formula; case; method; remark; coating-induced work function change [eV]
clean Ir(111) single-crystal surface; ordered monolayer of the sulfonic acid C18H38O3S (R-SO3H → RSO3* + ½ H2, R = octadecyl), 4.49 molecules per nm², 2 per cell; BEEF-vdW on rev-vdW-DF2 geometries; "this kind of calculation missed its lab check; such changes were mostly too negative"; -1.79
clean Ag(111) single-crystal surface; ordered monolayer of the alkyne C12H5F17 (R-C≡CH → RCC* + ½ H2, R = 1H,1H,2H,2H-perfluorodecyl), 2.32 molecules per nm², 1 per cell; BEEF-vdW on rev-vdW-DF2 geometries; "this kind of calculation missed its lab check; such changes were mostly too negative"; 0.19